Calculated properties

According to HSE06+SOC, p-type carriers in lanthanum niobium oxide LaNbO4 [P2/c] has a (PF/τ)_max (300 K) of 12 ×10¹⁰ W/(m K² s), a (PF/τ)_max (600 K) of 25 ×10¹⁰ W/(m K² s) and a (PF/τ)_max (900 K) of 31 ×10¹⁰ W/(m K² s). According to HSE06+SOC, holes in Sr2CaTeO6 [P21/c] (remark: The holes are so heavy that they may hop rather than move in bands, which the calculation assumes) has a (PF/τ)_max (300 K) of 13 ×10¹⁰ W/(m K² s), a (PF/τ)_max (600 K) of 15 ×10¹⁰ W/(m K² s) and a (PF/τ)_max (900 K) of 17 ×10¹⁰ W/(m K² s). At the HSE06+SOC level, electrons in Ge2SeS [Pmc21] shows a (PF/τ)_max (300 K) of 24 ×10¹⁰ W/(m K² s), a (PF/τ)_max (600 K) of 57 ×10¹⁰ W/(m K² s) and a (PF/τ)_max (900 K) of 96 ×10¹⁰ W/(m K² s). At the HSE06+SOC level, p-type carriers in potassium lanthanum niobium oxide KLa2NbO6 [C2/m] (remark: The holes are so heavy that they may hop rather than move in bands, which the calculation assumes) shows a (PF/τ)_max (300 K) of 13 ×10¹⁰ W/(m K² s), a (PF/τ)_max (600 K) of 14 ×10¹⁰ W/(m K² s) and a (PF/τ)_max (900 K) of 14 ×10¹⁰ W/(m K² s). At the HSE06+SOC level, electron carriers in chalcopyrite MgSiN2 [I-42d] shows a (PF/τ)_max (300 K) of 2.7 ×10¹⁰ W/(m K² s), a (PF/τ)_max (600 K) of 7.6 ×10¹⁰ W/(m K² s) and a (PF/τ)_max (900 K) of 14 ×10¹⁰ W/(m K² s). At the HSE06+SOC level, p-type carriers in yttrium magnesium aluminum sulfide Y3MgAlS7 [P63] shows a (PF/τ)_max (300 K) of 6.6 ×10¹⁰ W/(m K² s), a (PF/τ)_max (600 K) of 15 ×10¹⁰ W/(m K² s) and a (PF/τ)_max (900 K) of 21 ×10¹⁰ W/(m K² s). According to HSE06+SOC, electron carriers in Ca2Si5N8 [Cc] has a (PF/τ)_max (300 K) of 3.0 ×10¹⁰ W/(m K² s), a (PF/τ)_max (600 K) of 7.9 ×10¹⁰ W/(m K² s) and a (PF/τ)_max (900 K) of 13 ×10¹⁰ W/(m K² s). At the r²SCAN+SOC level, electron carriers in lanthanum silver titanium oxide La2Ag2Ti3O10 [I4/mmm] shows a peak relaxation-time-normalized power factor at 300 K with S at least 100 μV K⁻¹ in absolute value of 4.0 ×10¹⁰ W/(m K² s), a peak relaxation-time-normalized power factor at 600 K with S at least 100 μV K⁻¹ in absolute value of 8.0 ×10¹⁰ W/(m K² s) and a peak relaxation-time-normalized power factor at 900 K with S at least 100 μV K⁻¹ in absolute value of 25 ×10¹⁰ W/(m K² s). At the r²SCAN+SOC level, p-type carriers in X1-Lu2SiO5 (remark: The holes are so heavy that they may hop rather than move in bands, which the calculation assumes) shows a (PF/τ)_max (300 K) of 9.1 ×10¹⁰ W/(m K² s), a (PF/τ)_max (600 K) of 9.1 ×10¹⁰ W/(m K² s) and a (PF/τ)_max (900 K) of 8.2 ×10¹⁰ W/(m K² s). According to HSE06+SOC, p-type carriers in cesium cadmium hydride Cs3CdH5 [I4/mcm] has a (PF/τ)_max (300 K) of 3.6 ×10¹⁰ W/(m K² s), a (PF/τ)_max (600 K) of 9.7 ×10¹⁰ W/(m K² s) and a (PF/τ)_max (900 K) of 16 ×10¹⁰ W/(m K² s). At the r²SCAN+SOC level, electron carriers in ScGeSe3 [Cmc21] (remark: The undoped crystal's own electrons and holes change the coefficient by 10 μV/K or more up to 10²¹ per cm³ at 300 K, up to 10²¹ at 600 K and up to 10²¹ at 900 K, and the second set's often at heavier doping and lower temperature too. Those values, of which some even have their sign reversed, hang on the overlap, and on giving electrons and holes the same relaxation time. r2SCAN can close a real gap. HSE06 gives these bands no gap) shows a (PF/τ)_max (900 K) of 0.0029 ×10¹⁰ W/(m K² s). At the r²SCAN+SOC level, p-type carriers in ordered SrTe0.5S0.5 [R-3m] shows a (PF/τ)_max (300 K) of 2.9 ×10¹⁰ W/(m K² s), a (PF/τ)_max (600 K) of 8.5 ×10¹⁰ W/(m K² s) and a (PF/τ)_max (900 K) of 18 ×10¹⁰ W/(m K² s).